| Formula | Space group | Functional | Average volume per atom [Å^3/atom] |
|---|---|---|---|
| orthorhombic Rb8K4As3P | Imm2 | PBEsol | 39.1 |